compound	space group	system	theory	remark	result	lab value
InMnO3	#194	Sn_Mn, 12.5% Sn-doped	DFT-PBEsol	not the ground state	length of lattice vector a 3.399 Å; lattice constant c 11.81 Å; average bond length at the dopant site (5 nearest neighbors) 2.013 Å; change in cell volume per atom 3.184 %	-
YScInN3	#44	Ti_Y, on 1 of 5 sublattice sites	DFT-PBEsol	-	length of lattice vector a 3.280 Å; unit-cell edge length b 4.630 Å; lattice constant c 9.774 Å; average bond length at the dopant site (6 nearest neighbors) 2.186 Å; change in cell volume per atom -2.678 %	-
TiMoS2Se2	P3m1	Sb substituting for Ti, 1 in 4	PBE+D3(BJ)	-	length of lattice vector a 3.318 Å; lattice constant c 12.28 Å; average bond length at the dopant site (6 nearest neighbors) 2.652 Å; change in cell volume per atom 2.855 %	-
ZrNbN2	#187	-	DFT-PBE	-	length of lattice vector a 3.070 Å; lattice constant c 5.571 Å; ρ 7.746 g/cc; avg. NN distance rNN 2.237 Å; minimum interatomic distance 2.218 Å	-
VGe3	#223	-	DFT-PBEsol	-	length of lattice vector a 5.019 Å	-
TaMo3S8	#187	As_S (site 1 of 4), on 1 of 24 sublattice sites	r²SCAN+D3(BJ)	-	length of lattice vector a 3.208 Å; lattice constant c 24.67 Å; average bond length at the dopant site (3 nearest neighbors) 2.606 Å; change in cell volume per atom 0.431 %	-
CSi3	#166	P_C, on 1 of 8 sublattice sites	DFT-r2SCAN	-	length of lattice vector a 3.495 Å; lattice constant c 35.00 Å; average bond length at the dopant site (4 nearest neighbors) 2.320 Å; change in cell volume per atom 5.005 %	-
Sr	Im-3m	-	DFT-r2SCAN	-	length of lattice vector a 4.807 Å; ρ 2.620 g/cc; avg. NN distance rNN 4.163 Å; minimum interatomic distance 4.163 Å	a = 4.84 Å (γ, bcc, above 605 C), density = 2.52 g/cm³ (γ, bcc, high-temperature phase, actual measurement temperature unclear)
Co	-	(110) slab, thickness: approx. 9 Å	DFT-PBEsol	-	length of lattice vector a 2.447 Å; unit-cell edge length b 3.460 Å; avg. NN distance rNN 2.357 Å; vertical distance between the top and bottom atoms 7.122 Å	-
PtPdGeSi	Pmn21	-	DFT-PBEsol	-	length of lattice vector a 3.570 Å; unit-cell edge length b 5.696 Å; lattice constant c 6.063 Å; ρ 10.84 g/cc; avg. NN distance rNN 2.451 Å; minimum interatomic distance 2.421 Å	-
rock-salt TiN	Fm-3m	-	DFT-PBEsol	-	length of lattice vector a 4.204 Å; ρ 5.531 g/cc; avg. NN distance rNN 2.102 Å; mean nearest-neighbour (NN) distance of nitrogen for a coordination number of 6 2.102 Å	a = 4.23 Å, density = 5.4 g/cm³ (cubic (fcc))
Pd4Al3Ge	#146	Sb_Ge, on 1 of 4 sublattice sites	DFT-PBEsol	-	length of lattice vector a 6.935 Å; lattice constant c 8.460 Å; average bond length at the dopant site (7 nearest neighbors) 2.688 Å; change in cell volume per atom 1.704 %	-